First-principles data

Task: estimate the PBE0-D3(BJ) result for gaseous La(hfac)3 (hfac: hexafluoroacetylacetonato).
Answer: distance from the central La to the ligand O atom 2.407 Å, partial charge on the central La from IAO population analysis 1.45 e and net atomic charge of the central lanthanum atom by Bader partitioning 2.35 e

Q: What does ωB97X-D3(BJ) give for gaseous LaOCl (name: chlorooxolanthanum)?
A: The distance between the lanthanum and oxygen atoms is 1.910 Å, the distance between the lanthanum and chlorine atoms is 2.651 Å and the Cl-La-O bond angle is 115 degrees.